Calculated properties

optB88-vdW//rev-vdW-DF2 predicts that the reaction Ti(CH3)Cl3* + SiI3* → Ti(CH3)Cl2* + SiClI3* on Si/Ti-terminated C54-TiSi2(131) (axes a < b < c) (remark: the same calculation in rev-vdW-DF2 missed its lab check; the barrier may be far too high, as the top wasn't joined to the reactant; no saddle, as the path falls straight to the products; a reactant or product has no intact minimum) has an Ea along the proposed path (from separately adsorbed reactants) of 1.80 eV.